Calculated properties

Formula; Space group; Case; Functional; Result
La4NiSi3; Pmm2; (001) surface, ending in La over Ni and, on the other side, ending in La over Si, Si, La and La; DFT-r2SCAN; "mean surface energy 0.60 J/m²; mean tensile surface stress averaged over directions 1.3 N/m"
Y3Mg2Ir2PtZn; Amm2; (001) surface, ending in 2 Mg over Ir2Pt and, on the other side, ending in Zn over 2 Y; DFT-r2SCAN; "mean surface energy 1.24 J/m²; mean tensile surface stress averaged over directions 1.7 N/m"
tetragonal Mn3Al5; I4/mmm; (101) surface plane, outermost layer Al, subsurface Mn, Al and Mn and, on the other side, outermost layer Al, subsurface Al and Mn; DFT-r2SCAN; "mean surface energy 1.77 J/m²; mean tensile surface stress averaged over directions 1.2 N/m"
Sc3WO7; C2221; (110) surface, ending in half a plane of O over 2 O and O and, on the other side, ending in half a plane of O over 2 O, 2 Sc, 2 Sc, 2 O, 2 O and 2 O; r2SCAN+U; "mean surface energy 0.96 J/m²; filled surface states above valence top 0.39 eV; mean tensile surface stress averaged over directions 2.1 N/m"
tetragonal TmPd2Si2; I4/mmm; (101) surface plane, outermost layer Pd, subsurface Si and, on the other side, outermost layer Tm, subsurface Pd; DFT-r2SCAN; "mean surface energy 1.66 J/m²; mean tensile surface stress averaged over directions 0.7 N/m"
hexagonal ZrV6P4; P-6m2; (10-10) surface plane, outermost layer 2 P, subsurface V and, on the other side, outermost layer V, subsurface 2 V; DFT-r2SCAN; "mean surface energy 1.99 J/m²; mean tensile surface stress averaged over directions 0.5 N/m"
Sr2NiPt3Al4; P-4m2; (101) surface, ending in half a plane of Sr over PtAl and, on the other side, ending in half a plane of Sr over NiAl; DFT-r2SCAN; "mean surface energy 1.19 J/m²; mean tensile surface stress averaged over directions 0.9 N/m"
cubic ErNi4Au; F-43m; (111) surface plane, outermost layer Au, subsurface Ni and, on the other side, outermost layer 3 Ni, subsurface Er; DFT-r2SCAN; "mean surface energy 1.88 J/m²; mean tensile surface stress averaged over directions 1.0 N/m"
orthorhombic BaAg2GaSn; Imm2; (112) surface plane, outermost layer half a plane of Ga, subsurface Ag and, on the other side, outermost layer half a plane of Ga, subsurface BaSn; DFT-r2SCAN; "mean surface energy 0.73 J/m²; mean tensile surface stress averaged over directions 0.4 N/m"
monoclinic CoV2S4; C2/m; (100) surface plane, outermost layer Co, subsurface S and, on the other side, outermost layer S, subsurface S and V; DFT-r2SCAN; "mean surface energy 0.85 J/m²; mean tensile surface stress averaged over directions 0.2 N/m"
tetragonal NiSb2O4; P42/mbc; (210) surface plane, outermost layer SbO2 (out of Ni2Sb2O4), subsurface SbO2, SbO (out of SbO2), O, Ni2Sb2, O, O, 2 O (out of SbO2), 2 O (out of SbO2), Ni2Sb2O2 (out of Ni2Sb2O4) and SbO2 and, on the other side, outermost layer 2 O (out of Ni2Sb2O4), subsurface Sb (out of SbO2), Sb (out of SbO2), O, O (out of SbO2), Ni2SbO2 (out of Ni2Sb2O4) and SbO2; r2SCAN+U; "mean surface energy 0.44 J/m²; filled surface states above valence top 0.81 eV; mean tensile surface stress averaged over directions 0.2 N/m"
tetragonal ZnAl2GeN4; I-42m; (110) surface plane, outermost layer ZnGeN2, subsurface N and, on the other side, outermost layer N, subsurface 2 Al; DFT-r2SCAN; "mean surface energy 2.26 J/m²; filled surface states above valence top 0.56 eV; empty surface states below conduction bottom 0.36 eV; mean tensile surface stress averaged over directions -0.7 N/m"